First-principles data

| formula | system | method | remark | energy of the transition state relative to the gas-phase reactant [eV] |
|---|---|---|---|---|
| reaction Mo(CH2CHCH2)Cp(CO)2* → Mo(CH2CCH2)Cp(CO)2* + H* on Mo(321) precovered with 10.8 H per nm² | 1.67 nm² cell | rev-vdW-DF2 | this method missed its lab check on clean surfaces' barriers; the barrier may be too low, as DFT didn't follow the whole path | -2.86 |
| (CH₃)₃CNH₂* dissociation into CH₃C(CH₂)(CH₃)NH₂* + H* on the Rh(111) surface at an acac coverage of 1.9 nm⁻² | 1.57 nm² cell, acac: acetylacetonate | rev-vdW-DF2 | this method missed its lab check on clean surfaces' barriers; any barrier to entering the layer is left out | -0.74 |
| O₂* → 2 O* on Cl-precovered Ru(0001) (5.9 Cl/nm²) | 1.02 nm² cell | RPBE//rev-vdW-DF2 | any barrier to entering the layer is left out | -0.87 |
| the reaction Ir(MeCp)(cod)* → Ir(MeCp)* + cod* on Ir(211) precovered with 7.7 O per nm² | 1.82 nm² cell, cod: 1,5-cyclooctadiene | rev-vdW-DF2 | this method missed its lab check on clean surfaces' barriers; DFT didn't follow the whole path | -1.16 |